Si randomly substituted for Ru in cubic ruthenium monosilicide [#221] (11.8 defects per 100 lattice sites, i.e. 24% of the Ru sublattice, static lattice, directionally averaged) was studied in PBEsol + Kubo-Greenwood (remark: not checked against measurements; the true value may be far higher, owing to localization; the lattice partly rebuilt itself on relaxing; a cell changed shape, which a film might not allow; not fully relaxed), where its residual resistivity ρ$_{0}$ equals 365 μΩ·cm and its concentration-normalised residual resistivity of the defects equals 31 μΩ cm per % of sites.